bare W(110), trimethylaluminium adsorbed on a full inhibitor layer of bis(dimethylamino)dimethylsilane (bound by SiMe2(NMe2)2 → SiC4H12N* + C2H6N*; 1.3 per nm²), 1.48 nm² cell, gas at 10 Pa / transition-state theory on r2SCAN+rVV10 (remark: not checked against measurements; with estimated vibrations) / log10(equilibrium coverage) of the molecularly adsorbed species at 250 °C, as a fraction of sites and with reactions neglected -7.2
Ge (germanium), O interstitial, at the measured lattice, charge 0, C1 but nearly C2 symmetry, local vibrational mode: the 2nd highest of 2 / r2SCAN meta-GGA / harmonic wavenumber ν̃ 430 1/cm / harmonic mode frequency ω (64-site supercell, Brillouin zone sampled at one point) 428 1/cm / harmonic wavenumber after ¹⁶O → ¹⁸O isotopic substitution of the defect's oxygen 417 1/cm
AlN (aluminum nitride), As atom occupying an Al lattice site, defect charge of -2 / r2SCAN meta-GGA / average Bader charge of 2 Al atoms 3.6 Å from the defect center 2.40 e / Bader charge on a single Al atom at 4.6 Å from the defect centre 2.42 e / average Bader charge of 2 N atoms 4.6 Å from the defect center -2.40 e / Bader charge on a single N atom at 4.9 Å from the defect centre -2.40 e
carbon-doped oxide (SiCOH) with two CH3 for every three Si (amorphous Si$_{27}$C$_{18}$O$_{45}$H$_{54}$ model), reaction Si-O + H2 → Si-H + H-O of one molecule with one Si-O bond, one 1.63 Å bond chosen for a low-energy final state, first coordination shell 3 O + 1 C around the attacked Si and 2 Si around the leaving O, whose bond angle is 140° / transition-state theory on r2SCAN+rVV10 (remark: not checked against measurements; the glass is a bond-switching model; no tunnelling or back reaction) / log10 of the pre-exponential factor in s⁻¹ at 25 °C, including the zero-point contribution 9.3 / decadic logarithm of the rate coefficient in s⁻¹ for a molecule in the site neighbouring the bond at 400 °C -9.9 / log10(r/s⁻¹) for the per-bond rate r at 400 °C and an equilibrium gas pressure of 1 bar -12.2 / log10 of the pre-exponential factor in s⁻¹ at 400 °C, including the zero-point contribution 9.2 / decadic logarithm of the rate coefficient in s⁻¹ for a molecule in the site neighbouring the bond at 900 °C -1.9 / log10(r/s⁻¹) for the per-bond rate r at 900 °C and an equilibrium gas pressure of 1 bar -4.2
Sn$_{2}$NaAs$_{2}$ [R-3m], r²SCAN geometry / r2SCAN + SOC (remark: without dispersion, so weakly bound layers or chains may lie too far apart) / average Fermi velocity 5.08 ×10⁵ m/s
Zn+Hf co-substituted GaN in the zinc blende structure (cation site fractions: Zn 25%, Hf 25%), fully relaxed Ga$_{24}$Zn$_{12}$Hf$_{12}$N$_{48}$ supercell, one special quasi-random structure / HSE06 on r2SCAN+rVV10 geometries (remark: this method missed its lab check) / calculated energy band gap (counting any defect levels) 2.39 eV
Y + Os system (two neutral atoms in free space), unrestricted formalism, lowest electronic state obtained / scalar-relativistic r2SCAN / ⟨S^2⟩ at 0.8 Å separation 0.76 / ⟨S^2⟩ at 0.9 Å separation 0.76 / ⟨S^2⟩ at 1 Å separation 0.75 / ⟨S^2⟩ at 1.1 Å separation 0.75 / ⟨S^2⟩ at 1.2 Å separation 0.75 / ⟨S^2⟩ at 1.3 Å separation 0.75
TiN(100) (clean surface), MoO2Br2 adsorbed on a full inhibitor layer of butanethiol (bound by BuSH → C4H9S* + ½ H2; 5.6 per nm²), slab cell with a surface area of 1.78 nm² / rev-vdW-DF2//r2SCAN+rVV10 (remark: not checked against measurements; the reference layer relaxed to a lower form) / ΔE$_{ads}$ for the molecularly adsorbed state (negative = stable) -0.34 eV
wurtzite AlN with Sr on 4.17% of the cation sites and Sn on 4.17% of the cation sites, stress-free, one quasi-random Al44Sr2Sn2N48 cell / r2SCAN+rVV10 / density 3.616 g cm⁻³ / effective polar-mode frequency perpendicular to the c-axis 638 1/cm / effective polar phonon frequency along c 547 1/cm
H-covered Si(001)-2×1, reaction GaCl3(g) + H* → GaCl2* + HCl(g) (exchange with a surface group; the two bonds swap partners) at a surface Ge atom next to Ge, 2.36 nm² cell / transition-state theory on ωB97M-V//r2SCAN+rVV10 (remark: not checked against measurements) / base-10 logarithm of the per-site rate (s⁻¹, per free site) of barrier crossing from the gas at 1 Torr and 400 °C -2.8 / base-10 logarithm of the per-site rate (s⁻¹, per free site) of barrier crossing from the gas at 1 Torr and 600 °C -1.6 / base-10 logarithm of the per-site rate (s⁻¹, per free site) of barrier crossing from the gas at 1 Torr and 800 °C -0.7 / base-10 logarithm of the per-site rate (s⁻¹, per free site) of barrier crossing from the gas at 1 Torr and 1000 °C -0.2 / log10 of the surface reaction rate constant in s⁻¹, starting from the adsorbed state, at 400 °C 3.5 / log10 of the surface reaction rate constant in s⁻¹, starting from the adsorbed state, at 600 °C 5.7
zinc-blende aluminum phosphide [F-43m], Ga atom occupying an Al lattice site, N$_{defect}$ = 1E+20 cm-3, zero defect charge / r2SCAN + T-matrix and Boltzmann transport (remark: this method missed its lab check) / lattice thermal conductivity at 300 K with defect scattering from the mass difference only 64.2 W/m·K / lattice thermal conductivity κ$_{L}$ at 300 K including only the force-constant perturbation of the defect 105 W/m·K
dissociation of SiH* into H* and Si* on Si-terminated C54 TiSi$_{2}$(111) / harmonic transition-state theory on rev-vdW-DF2 (remark: this method missed its lab check on barriers) / log10 k$_{fwd}$ (s⁻¹) at 200 °C 9.6 / log10 k$_{fwd}$ (s⁻¹) at 300 °C 10.2 / log10 k$_{fwd}$ (s⁻¹) at 400 °C 10.7
C$_{2}$HF⁻ + H fragmentation pathway of electron attachment to an isolated CH$_{2}$=CF molecule, parent molecule: 1-fluorovinyl radical / ωB97M-V//ωB97X-D3(BJ) (remark: not checked against measurements) / thermodynamic threshold energy at 0 K 2.43 eV
the gas-phase dissociative electron attachment e⁻ + Cp → C5H4 (SMILES [C]1C=CC=C1) + H⁻, parent molecule: cyclopentadienyl radical / r2SCAN-D4//ωB97X-D3(BJ) (remark: not checked against measurements) / thermodynamic threshold energy at 0 K 3.97 eV
HfZrO4 [Pc], vacancy of O next to interstitial H, an ordered alloy, in its lowest form at each charge / HSE06 hybrid DFT (remark: the supercell may bias an open shell's anisotropy; not checked against measurements) / (-2/-3) charge transition level above the VBM at -1.5% hydrostatic volume change 5.437 eV / (-2/-3) charge transition level above the VBM at +1.5% hydrostatic volume change 5.379 eV / Fermi level above E$_{V}$ at which the stable charge state changes between -2 and -3, with -2% biaxial strain in the (001) plane 5.465 eV / (-2/-3) charge transition level above the VBM at -1% strain under uniaxial stress along [100] 5.354 eV / (-2/-3) charge transition level above the VBM at +1% strain under uniaxial stress along [100] 5.447 eV
gaseous PdCl2, name: palladium dichloride / ωB97M-V//ωB97X-D3(BJ) / ground-state 2S + 1 value 3
NH$_{2}$NH on Mo(111) / rev-vdW-DF2 / d$_{min}$(N–Mo), adsorbate N to surface Mo 2.17 Å / r(N–H) within the adsorbate 1.03 Å / d(N–N) in the adsorbate 1.48 Å
SnOBr$_{2}$ → SnOBr + Br (gas phase) / B2GP-PLYP-D3(BJ)//ωB97X-D3(BJ) (remark: not checked against measurements) / bond dissociation energy (BDE) at 0 K 2.47 eV
Hf$_{0.5}$Zr$_{0.5}$O$_{2}$:Ge (polar orthorhombic, Pca2_1) with Ge on 6.25% of cation sites and 1.56% of O sites vacant, the vacancies uncompensated, fully relaxed Hf$_{15}$Zr$_{15}$Ge$_{2}$O$_{63}$ supercell, one special quasi-random structure / r2SCAN+rVV10 / mean Bader charge on Ge atoms 1.92 e / mean Bader charge on Hf atoms 2.73 e / mean Bader charge on Zr atoms 2.69 e / mean Bader charge on O atoms -1.35 e
gas-phase reaction Nb(iBu)F4 → NbF4 + iBu / a collision-limit estimate on ωB97M-V//PBE0-D3(BJ) (remark: not checked against measurements) / common logarithm of an upper bound on the high-pressure-limit rate constant in s⁻¹ at 200 °C -4.4 / common logarithm of an upper bound on the high-pressure-limit rate constant in s⁻¹ at 300 °C -0.1 / common logarithm of an upper bound on the high-pressure-limit rate constant in s⁻¹ at 400 °C 2.9
loss of H⁺ from [RuO$_{3}$(OH)(H$_{2}$O)]⁻ to give [RuO$_{3}$(OH)$_{2}$]²⁻ in aqueous solution / PBE0-D3(BJ)/SMD//B3LYP-D4 with no outer waters and a literature proton hydration energy (remark: the same calculation in ωB97M-V/SMD missed its lab check; the method's mean absolute error on like measurements is 4.1 log units) / pK_a at 25 °C 12.7
the Σ11 (332)[1-10] symmetric tilt grain boundary in diamond-cubic C / DFT (PBEsol) (remark: not checked against measurements) / interfacial energy of the grain boundary 2.275 J m-2
gas-phase dissociation SiH2(NMe3) → SiH(NMe3) + H / B2GP-PLYP-D3(BJ)//ωB97X-D3(BJ) (remark: not checked against measurements) / bond dissociation energy (BDE) at 0 K 3.24 eV
SiCH₃/θ-CuAl₂(001) (Al-terminated) / r2SCAN+rVV10//rev-vdW-DF2 (remark: the same calculation in rev-vdW-DF2 missed its lab check) / formation energy referenced to gas-phase CH$_{4}$, SiH$_{4}$ and H$_{2}$ -0.03 eV